First-principles data

formula; symmetry; case; theory; remark; formation energy [eV]
MgScNO; No. 123; neutral O vacancy, pure-element reservoirs, 32-atom supercell; DFT-HSE06; doubtful: it includes the strain energy of another functional's geometry; 6.7
Au₇Bi; No. 225; neutral Au vacancy (next to 10 Au and 2 Bi), 32-site supercell, μ_Au at the Au-rich limit; DFT-PBEsol; -; 0.2
InGa7P2As6; Cmm2; neutral In-on-Ga antisite (site 1 of 5), 32-atom cell, from the pure elements; r2SCAN+D4; -; 0.3
monoclinic BaCO3; P21/m; neutral O vacancy (site 1 of 2), 40-atom cell, from the pure elements; r2SCAN+rVV10; -; 5.0